Simulation summary

At the r2SCAN with HSE06 band edges level, the point defect V_{O} in Li3BO3 (P21/c) (Wyck. 4e, frac. coords 0.47 0.14 0.4, defect's lowest-energy growth limit) shows a defect formation energy at the valence band maximum (q = +2) of -4.59 eV, a defect formation energy at the valence band maximum (q = +1) of -1.81 eV, a defect formation energy at the valence band maximum (q = 0) of 1.61 eV, a defect formation energy at the valence band maximum (q = -1) of 8.23 eV and a defect formation energy at the valence band maximum (q = -2) of 15.14 eV.

According to r2SCAN+rVV10 with HSE06 band edges, the point defect Te_{Ge} in Ag2GeTeS2 (Imm2) (growth conditions most conducive to defect formation) has a defect formation energy at the valence band maximum (q = +1) of 1.38 eV, a defect formation energy at the valence band maximum (q = 0) of 1.41 eV, a defect formation energy at the valence band maximum (q = -1) of 2.48 eV and a defect formation energy at the valence band maximum (q = -2) of 3.84 eV.

At the r2SCAN+rVV10 with HSE06 band edges level, Ho on In's site in chalcopyrite InAlAs2 (I-42d) (in the growth that favours it most) shows a defect formation energy at the valence band maximum (q = 0) of 1.72 eV and a defect formation energy at the valence band maximum (q = -1) of 4.11 eV.

According to r2SCAN with HSE06 band edges, the point defect V_{Se} in Cu2SrBaSe2F2 (P4mm) (Wyck. 1a, frac. coords. 0 0 0.5, most defect-favoring growth limit) has a defect formation energy at the valence band maximum (q = +2) of 1.36 eV, a defect formation energy at the valence band maximum (q = +1) of 2.31 eV, a defect formation energy at the valence band maximum (q = 0) of 2.35 eV, a defect formation energy at the valence band maximum (q = -1) of 4.68 eV and a defect formation energy at the valence band maximum (q = -2) of 7.09 eV.